| Formula | Symmetry | Case | Theory | Remark | Result |
|---|---|---|---|---|---|
| PdY₂As₂ (112̄0) surface | #186 | 8.5 Å film | HISS | doubtful: this k-mesh is coarse for a metal | ionization energy 4.07 eV |
| La₃GeS₂ | #71 | - | r²SCAN+rVV10 | - | calculated VBM–CBM gap 0.00 eV |
| Ga₂CuNiIr₂Ti₂ | #115 | point defect Ti_Cu⁰, 32-atom cell, from the pure elements | r²SCAN+SOC | - | defect formation energy -0.68 eV |
| Sn₂IrRhCa (100) surface | #129 | 6.6 Å film | vdW-DF3-opt1 | doubtful: it includes the strain energy of another functional's geometry | surface energy per unit area 1.18 J/m^2 |
| Au2GaSb | I-42d | (110) surface, 9.6 Å film | hybrid DFT (HSE06) | - | mean density of states in a window of roughly ±0.2 eV centred on EF 0.368 states/eV per atom |
| HgCd₂MgTe₄ | #121 | - | M06 | - | calculated maximum bandgap in the neighbourhood of the Fermi energy 2.146 eV; calculated E_gap (HOMO-LUMO) 2.146 eV |
| Al₃GaP₂As₂ | #115 | point defect V_Al⁰ (next to 2 As and 2 P), 32-atom cell, from the pure elements | PBEsol+D3(BJ) | doubtful: it includes the strain energy of another functional's geometry | defect formation energy 4.39 eV |
| GaIn₃BP₂As₃ | #5 | - | DFT (r2SCAN) | - | me* 0.08 m₀ |
| EuCu2Al | C2/m | - | hybrid DFT (HSE06) | - | mean density of states in a window of roughly ±0.4 eV centred on EF 0.427 states/eV per atom; electron spin polarization in an energy window around EF 3.08 %; maximum site-projected spin moment 6.968 Bohr magnetons |
| NbZr₂Hf₂N₅ | #5 | point defect Na_Zr (site 1 of 2), 1 in 6 | DFT (PBEsol) | - | mean density of states in a window of roughly ±0.4 eV centred on EF 0.292 states/eV per atom |
| ReCl₂Br₂ | #71 | point defect S_Cl, 1 in 12 | DFT-LDA | - | calculated E_gap (HOMO-LUMO) 0.088 eV |
| In₂La₃Ge (101̄0) surface | #164 | 4.7 Å film | DFT (r2SCAN) | - | average nearest-neighbor distance ⟨dNN⟩ 3.183 Å; geometric slab thickness excluding atomic radii 2.967 Å; shortest interatomic distance 3.170 Å |
| stannite copper cadmium germanium selenide (100) surface | - | 11.5 Å film | DFT (PBEsol) | - | ionization energy 5.63 eV |
| Au₅Cu | #10 | - | vdW-DF-cx | - | mean density of states in a window of roughly ±0.4 eV centred on EF 0.287 states/eV per atom |
| Bi₄AuPd (010) surface | #14 | 6.8 Å film | DFT (r2SCAN) | - | vacuum work function 4.21 eV |
| In₅Se₆ | #12 | point defect Cl_Se (site 2 of 2), 16.7% Cl | DFT-LDA | - | mean density of states in a window of roughly ±0.4 eV centred on EF 0.060 states/eV per atom |
| VNb₂N₃ | #155 | point defect Nb_V⁰, 24-atom cell | DFT (r2SCAN) | - | mean density of states in a window of roughly ±0.4 eV centred on EF 0.145 states/eV per atom |
| RbKPtTe2 | Imm2 | (100) surface, 6.0 Å film | DFT (PBEsol) | - | vacuum work function 3.54 eV |
| GeSi₃ (110) surface | #122 | 11.6 Å film, hydrogen-capped | hybrid DFT (HSE06) | - | calculated lowest direct band-gap energy E_dir 1.547 eV |
| sodium zirconium chloride | #148 | - | HSE06+D3(BJ) | doubtful | me* 3.32 m₀ |
| GaAu₃Sr₂ | #25 | point defect Zn_Ga, 1 in 4 | DFT (r2SCAN) | - | mean density of states in a window of roughly ±0.4 eV centred on EF 0.492 states/eV per atom |
| CuAu₂Sr (101̄0) surface | #166 | 6.4 Å film | hybrid DFT (HSE06) | - | vacuum work function 3.58 eV |
| Pd₄Pt₅Rh (110) surface | #123 | 5.8 Å film | DFT (PBEsol) | - | surface energy per unit area 2.19 J/m^2 |
| AuAgCs₂Br₅Cl | #42 | - | HSE06@PBE | - | calculated VBM–CBM gap 1.31 eV |